Compound & Space group & Case & Theory & Remark & Result \\
\hline
gas-phase dissociation PH2(SMe)⁻ → PH2⁻ + SMe & - & - & ωB97M-V//ωB97X-D3(BJ) & not checked against measurements; the ion is at best metastable & dissociation energy D_0 1.29 eV \\
OH⁻ attack on cluster-modeled low-k organosilicate (Si(OSiH$_{3}$)(OH)$_{2}$-CH$_{3}$) in water with Si-C bond rupture & - & 3 further explicit waters, etchant at 1 mol/L, associative path & ωB97M-V/SMD//B3LYP-D4 & this method missed its lab check & electronic energy of the reactant complex relative to the isolated reactants -81.1 kJ mol⁻¹; electronic energy of TS1 (Si–O bond formation and H transfer) relative to the separated reactants -22.0 kJ mol⁻¹; E$_{el}$(adduct intermediate) − E$_{el}$(separated reactants) -58.0 kJ mol⁻¹; electronic energy of TS2 (Si-C bond cleavage and H transfer) relative to the separated reactants 48.6 kJ mol⁻¹; product complex (PC) electronic energy relative to infinitely separated reactants -162.6 kJ mol⁻¹ \\
gas-phase insertion pathway from IrF$_{6}$ + SiCl$_{2}$ to Ir(SiCl$_{2}$F)F$_{5}$ & - & - & ωB97X-D3(BJ) & a species has a lower, rearranged form & change in entropy from reactants to products at 298 K and 1 bar -136.9 J/(mol K); change in zero-point energy on reaction 3.6 kJ mol⁻¹ \\
N on S's site beside N on S's site across the layer in free-standing monolayer 2H-WS2 & - & - & HSE06 & not checked against measurements & E$_{f}$ (q = 0) relative to N$_{2}$ gas and α-S 3.85 eV \\
wurtzite AlN with Ca on 16.7% of the cation sites and Si on 16.7% of the cation sites & - & (0001) film at +1% biaxial strain, one quasi-random Al32Ca8Si8N48 cell & r2SCAN+rVV10 & the same calculation in HSE06 missed its lab check & computed electronic band gap (counting any defect levels) 2.83 eV \\
bulk solid phase of NiCl$_{2}$ & R-3m & etch reaction NiCl2(s) + pyridine(g) → NiCl2(py)(g) (py = pyridine) & HSE06-D3(BJ)//r2SCAN+rVV10 & only r2SCAN+rVV10 has a lab check's verdict & overall reaction energy per removed atom 1.12 eV \\
a free-standing (011) film of 8 cation layers cut from polar orthorhombic (Pca21) Hf0.5Zr0.5O2 & - & polar axis c, Hf and Zr in alternate planes, with 1 HCl taken up on each face per 37 Å² cell & r2SCAN+rVV10 & not checked against measurements; it may have no barrier to the lower form; only metastable & ⟨d(M–OH)⟩ for μ_2-OH on the P− face 2.19 angstrom; mean net charge from Bader analysis of OH with 2 cation neighbours on the polarisation's negative face -0.69 e \\
IrAl & Pm$\bar{3}$m & migration of the phosphorus interstitial, under 1 bar of P2, as if the solution stayed dilute and no compound formed & RPBE + harmonic transition-state theory on rescaled r2SCAN geometries and vibrations & not checked against measurements; the real crystal is probably full of vacancies, unlike this ideal one; the small cell strains the interstitial, raising its energy; the small cell strains the saddle, raising its energy & common logarithm of the permeability coefficient in atoms per metre per second at 100 °C -63.2; common logarithm of the permeability coefficient in atoms per metre per second at 400 °C -27.1; common logarithm of the permeability coefficient in atoms per metre per second at 800 °C -10.4 \\
amorphous In-Ga-Zn-O (In:Ga:Zn = 1:4:1) & - & O atom (neighbours Ga at 1.78 Å (which has 4 O), Ga at 1.79 Å (4 O); 2.95 Å from the defect) at an O vacancy holding one H (charge -1; as H on metal; the missing O was bonded to 3 Ga; nearest metals Ga at 1.5 Å, Ga at 1.6 Å, Ga at 2.1 Å, Ga at 2.7 Å and Ga at 3.4 Å) & LAK on r2SCAN geometries & such values missed their lab check; a learned potential made the glass; metals trap two of the electrons, and in HSE06 such forms are almost never as stable as charge +1 & ¹⁷O QCC (C_Q) -6.53 MHz; quadrupolar asymmetry parameter η$_{Q}$ 0.24 \\
NbRh & Pmma & - & r2SCAN & not checked against measurements; the lattice has imaginary phonons at 295 K in one or more functionals & area fraction of open FS sheets 86 %; closed electron pockets, proportion of FS area 8 %; closed hole pocket share of the Fermi surface area 6 % \\
MoOBr$_{2}$(ads) → MoOBr(ads) + Br(ads) on Si-terminated tetragonal MoSi$_{2}$(112) & - & - & RPBE//rev-vdW-DF2 & no saddle, as the path falls straight to the products; the top lies below the separated reactants or products & barrier along the proposed path, relative to the adsorbed reactant -0.23 eV \\
amorphous Al$_{2}$O$_{3}$ with 7.2 OH/nm² & - & reaction HfI4 → HfI3* + I*, 1.11 nm² cell, gas at 10 Pa & transition-state theory on HSE06-D3(BJ)//r2SCAN+rVV10 & r2SCAN+rVV10 missed its lab check on sticking probabilities; includes a surface proton's move; one patch of a glass that a learned potential made; other bonds change too; the product can fall back, so it assumes a further step that takes 1 s; the slab has a lower form & log₁₀ of the net reaction rate per surface site (s⁻¹) at 150 °C, side reactions ignored -2.7; log₁₀ of the net reaction rate per surface site (s⁻¹) at 250 °C, side reactions ignored -2.2; log₁₀ of the net reaction rate per surface site (s⁻¹) at 350 °C, side reactions ignored -1.9; log₁₀ of the net reaction rate per surface site (s⁻¹) at 450 °C, side reactions ignored -1.6 \\